Simulation summary

crystal & symmetry & system & functional & remark & result \\
\hline
Ag$_2$SiS$_3$ & P2$_1$/c & Pt substituting for Ag ($\mathrm{Pt_{Ag}}$) (4-fold site), dopant: Pt, 6.25% & DFT-r2SCAN & - & net spin moment of the cell 1 μB; largest spin moment on one atom 0.406 μB \\
KBaSb & P31m & Sn substituting for Sb (next to 3 Ba and 6 K), 1 in 18 & r²SCAN+D3(BJ) & - & net spin moment of the cell 1 μB; largest spin moment on one atom 0.506 μB \\
Li2CdSiO4 & Pmn21 & B substituting for Si, 1 in 4 & r²SCAN+SOC & - & net spin moment of the cell 0.999 μB; largest spin moment on one atom 0.444 μB; largest orbital moment on one atom, in size 0.004 μB \\
baddeleyite-type TiO2 & P21/c & Y substituting for Ti, 25% Y & DFT (LDA) & - & net spin moment of the cell 1 μB; largest spin moment on one atom 0.323 μB \\
Cs$_3$MnF$_7$ & P4/mbm & K substituting for Cs ($\mathrm{K_{Cs}}$) (10-fold site), sublattice concentration 1/12 & PBEsol+U & - & net spin moment of the cell 12 μB; largest spin moment on one atom 2.869 μB \\
Tl$_2$HgSiTe$_4$ & I-42m & neutral Hg monovacancy ($\mathrm{V_{Hg}}$), 32-atom host supercell & DFT (LDA) & doubtful: the moment doesn't fit the electron count, so bands are partly filled on this k-mesh & net spin moment of the cell 1.037 μB; largest spin moment on one atom 0.194 μB \\
CaAl$_2$O$_4$ (monocalcium aluminate) & P2$_1$/m & Mn substituting for Ca ($\mathrm{Mn_{Ca}}$), sublattice concentration 1/4 & r²SCAN+rVV10 & - & net spin moment of the cell 5 μB; largest spin moment on one atom 4.444 μB \\
ilmenite-type CuVO$_3$ & R-3 & Ir substituting for Cu ($\mathrm{Ir_{Cu}}$), sublattice concentration 1/8 & DD-RSH-CAM & - & net spin moment of the cell 2 μB; largest spin moment on one atom 0.897 μB \\
ordered Mg$_{0.5}$Zn$_{0.5}$O & I-42d & Li substituting for Zn ($\mathrm{Li_{Zn}}$), 12.5% Li-doped, under +0.75% (001) epitaxial strain & DFT (LDA) & doubtful: the moment doesn't fit the electron count, so bands are partly filled on this k-mesh & net spin moment of the cell 0.815 μB; largest spin moment on one atom 0.069 μB \\
LiFeTi2O6 & R3 & Zn substituting for Li, 1 in 4 & DFT-PBEsol & not the ground state & net spin moment of the cell 19 μB; largest spin moment on one atom 3.733 μB \\
ordered W$_{0.75}$Mo$_{0.25}$Se$_{0.25}$Te$_{1.75}$ & P3m1 & Bi substituting for Te ($\mathrm{Bi_{Te}}$) (site 3 of 7), sublattice concentration 1/21 & r²SCAN+rVV10 & doubtful: the moment doesn't fit the electron count, so bands are partly filled on this k-mesh & net spin moment of the cell 0.611 μB; largest spin moment on one atom 0.123 μB \\
LiNbO3-type ZnGeO3 & R3c & Ag substituting for Ge, 1 in 8 & DFT-r2SCAN & - & net spin moment of the cell 0.999 μB; largest spin moment on one atom 0.389 μB \\